DFT results

According to r2SCAN, Sm2RhGe3 in P6/mmm has a bulk modulus B_0 of 97 GPa.
According to r2SCAN, Na6MgAl4Si13O36 in C2 has a bulk modulus B_0 of 138 GPa.
Measurements on Fe2SiO4 (Pnma) find a bulk modulus of 135.1 GPa (fayalite, 298 K, isothermal). At the r2SCAN+U level, Fe2SiO4 in Pnma shows a bulk modulus B_0 of 138 GPa.
At the r2SCAN level, the palladium tin boride Pd15SnB8 in Cm shows a bulk modulus B_0 of 169 GPa.
According to r2SCAN, WMo7 in P4/mmm has a bulk modulus B_0 of 279 GPa.
According to r2SCAN, the nickel osmium antimonide NiOsSb4 in P21 has a bulk modulus B_0 of 109 GPa.
According to r2SCAN+rVV10, the platinum tin telluride PtSnTe in Pca21 has a bulk modulus B_0 of 112 GPa.
According to PBEsol, Mg2Al7 intermetallic in P-31m has a bulk modulus B_0 of 68 GPa.
At the r2SCAN level, PdSi31B16P16 in C2 shows a bulk modulus B_0 of 125 GPa.
At the PBEsol level, Ti3SbH in Pm-3m shows a bulk modulus B_0 of 141 GPa.
At the r2SCAN+rVV10 level, GeAsTe3 in P21/m shows a bulk modulus B_0 of 34 GPa.
At the r2SCAN level, NiPtSi2 in P21/m shows a bulk modulus B_0 of 188 GPa.
According to r2SCAN+rVV10, Au2CdSiSe2S2 in C2 has a bulk modulus B_0 of 44 GPa.
According to r2SCAN+rVV10, Sc3Sb2Se in P-3m1 has a bulk modulus B_0 of 76 GPa.
According to r2SCAN, NbAl intermetallic in Cmmm has a bulk modulus B_0 of 154 GPa.
At the r2SCAN+rVV10 level, anti-Th3P4-type Bi3Gd4 shows a bulk modulus B_0 of 63 GPa.
According to r2SCAN, the cobalt manganese oxide CoMnO3 in R-3 has a bulk modulus B_0 of 204 GPa.
According to r2SCAN, the scandium rhodium boride ScRh3B in Pm-3m has a bulk modulus B_0 of 214 GPa.
At the r2SCAN level, Pd3Al2 intermetallic in Pnma shows a bulk modulus B_0 of 172 GPa.
According to r2SCAN, Y7Sc24MoO48 in R-3 has a bulk modulus B_0 of 177 GPa.
According to r2SCAN, C6H5N3 in P21/m has a bulk modulus B_0 of 6 GPa.
According to r2SCAN, the scandium hafnium silicide ScHf3Si4 in Pm has a bulk modulus B_0 of 145 GPa.
At the r2SCAN+rVV10 level, the calcium lanthanum tungsten oxide CaLa2WO7 in P21/c shows a bulk modulus B_0 of 108 GPa.
According to r2SCAN, cesium ferrate(VI) (Cs2FeO4) in Pnma has a bulk modulus B_0 of 26 GPa.